crystal, symmetry, system, theory, remark, result
α-cristobalite SiO2(101) with single silanols (one OH per surface Si) at 4.9 per nm², -, "reaction O-TaCl4* + GeH4 → O-TaHCl3* + GeH3Cl (ligand swap with a co-reactant; following O-H* + TaCl5 → O-TaCl4* + HCl; the grafted Ta is bonded to one O and one OH of the surface), 1.63 nm² simulation cell", r2SCAN+rVV10, -, formed Ta-H bond length in the final state (FS) 1.73 Å
the reaction TiNI* → TiN* + I* on N/Ti-terminated TiN(100), -, -, harmonic transition-state theory on r2SCAN+rVV10//rev-vdW-DF2, the same calculation in rev-vdW-DF2 missed its lab check on barriers; no saddle was found on the path, "log10 k_f(200 °C) in s⁻¹ 0.0; log10 k_f(300 °C) in s⁻¹ 2.4; log10 k_f(400 °C) in s⁻¹ 4.1; log10 of the site-normalized backward rate constant in s⁻¹ at unit coverages, 300 °C 12.2"
"Hf0.5Zr0.5O2:La,P (6.25 and 6.25 cat%, respectively) in the monoclinic P21/c phase", -, "stress-free, Hf14Zr14La2P2O64 SQS supercell, one configuration", PBEsol, not checked against measurements, average high-frequency dielectric constant ε_∞ 4.94
Pt3LiB, P-62m, cell and coordinates from the r²SCAN meta-GGA, LAK, -, mean Fermi velocity v_F 7.39 ×10⁵ m/s
an extra Bi atom in organosilicate glass (SiCOH) with one methyl group to each Si, -, "charge 0, mean over cells", DD-PBE0 on r2SCAN geometries, not checked against measurements; the glass is a bond-switching model, "E_m (10 Å, from lowest-energy site) 1.55 eV"
borophosphosilicate glass with three B and two P to 14 Si (modelled as Si28B6P4O75), -, "reaction P-O + HF → P-F + H-O of one molecule with one P-O bond, at one 1.56 Å bond picked as typical, with the attacked P bonded to 4 O, and the leaving O to 1 P and 1 Si at an angle of 151° to the bond", transition-state theory on r2SCAN+rVV10, not checked against measurements; the glass is a bond-switching model; other bonds change too; the highest of 3 saddles; the H passes by way of another atom; a higher saddle may lie on the way; no tunnelling or back reaction, "log₁₀ A (pre-exponential factor A in s⁻¹, with zero-point correction, 900 °C) 11.9"
"Si(100)-(2×1), with one H on each dimer atom", -, "O atom (in C4H9O; bonded to C, and to Si of the surface) of reacted butanal (turned into C4H9O (with H from the slab, on Si)), coverage 0.85 per nm²", r2SCAN+rVV10, other products may be lower, "O–C bond length 1.43 Å; O–Si(surf) bond length 1.65 Å; height along the surface normal, measured from the adsorbate-free slab's topmost heavy atom 1.6 Å"
"bare NiSi(010), in the setting Pnma, whose b is the shortest axis", -, "C atom (in CH3; bonded to 3 H, and to Si of the surface; one of 2 alike) of reacted InMe3 (split into CH3In (on Ni and Si) and 2 × CH3 (on Si)), coverage 0.89 per nm²", r2SCAN ΔSCF on r2SCAN+rVV10 geometries, "its lab check passed, but had no case like this; the thin slab distorts; the surface is metastable, as it has a lower form; other products may be lower", carbon 1s electron binding energy below the Fermi level after calibration against a single experimental peak 283.58 eV
CH3CN* → CH2CN* + H* on Cu(111), -, -, rev-vdW-DF2, not checked against measurements, ΔE_rxn (species adsorbed separately) 0.56 eV
2H-tungsten diselenide, P6_3/mmc, Bi-for-Se substitution, r2SCAN+rVV10 with HSE06 band edges, "spin-orbit coupling matters here, and is left out; this method missed its lab check", acceptor ionization energy (0/-) 0.32 eV; transition level ε(0/-) measured down from the CBM 1.18 eV
"fluorine incorporated in place of oxygen in an amorphous oxide of In, Ga and Zn in the atomic ratio 4:2:3", -, "E_F at the CBM, chemical potentials referenced to ½F2 and ½O2", r2SCAN, a learned potential made the glass; not checked against measurements, "standard deviation of the formation energy over sites, charge state +1 0.29 eV"
CH3N(ads) → CH2N(ads) + H(ads) on HfN(100) with mixed Hf/N termination, -, -, harmonic transition-state theory on rev-vdW-DF2, this method missed its lab check on barriers; the program warned about an electronic state, "log10 k_f(200 °C) in s⁻¹ 8.3; log10 k_f(300 °C) in s⁻¹ 9.0; log10 k_f(400 °C) in s⁻¹ 9.5; log10 of the site-normalized backward rate constant in s⁻¹ at unit coverages, 300 °C 8.1"
SiH2Br2_ads → SiH2Br_ads + Br_ads on silicon-terminated tetragonal WSi2(112), -, -, harmonic transition-state theory on RPBE//rev-vdW-DF2, "the reactant is unbound in this method, so this means little", log10 k_f(200 °C) in s⁻¹ 9.7; log10 k_f(300 °C) in s⁻¹ 10.1; log10 k_f(400 °C) in s⁻¹ 10.4
"capacitor stack at 0 V (film: wurtzite Al0.67Sc0.33N (0001), both electrodes: Ti (0001))", -, "8 cation planes thick, ordered alloy with zigzag chains of the rarer cation, hcp Ti strained to fit the film, single domain, at the interface that the polarization points toward", r2SCAN+rVV10, not checked against measurements; an electrode reconstructed; an interface reacted, areal density of N(film)–Ti(electrode) contacts 54.3 per nm²; min. contact length (film N to electrode Ti) 2.00 Å; average N(film)–Ti(electrode) contact distance 2.09 Å; areal density of Al(film)–Ti(electrode) contacts 21.7 per nm²; min. contact length (film Al to electrode Ti) 2.59 Å; average Al(film)–Ti(electrode) contact distance 2.92 Å
"aqueous conversion of [Ga(C5H7O2)(OH)(H2O)3]⁺ (octahedral, singlet, ligand bound by 2 carbonyl O) to [Ga(C5H7O2)(OH)(H2O)2]⁺ (trigonal bipyramidal, singlet, ligand bound by 2 carbonyl O)", -, "balanced by liquid water; ligand, in any protonation state: acetylacetonate", PBE0-D3(BJ)/SMD//B3LYP-D4 with no outer waters, not checked against measurements, ΔG° at 25 °C 7.8 kJ/mol
amorphous In-Zn oxide (In:Zn = 1:5), -, "O atom (bonded to 5 Zn; 2.92 Å from the defect) at interstitial H (charge -1; as H on metal; nearest metals Zn at 1.6 Å, In at 2.1 Å, Zn at 2.6 Å, Zn at 3.2 Å and Zn at 3.2 Å)", LAK on r2SCAN geometries, such values missed their lab check; a learned potential made the glass; usually not the lowest form at this charge, oxygen-17 quadrupolar coupling C_Q 1.13 MHz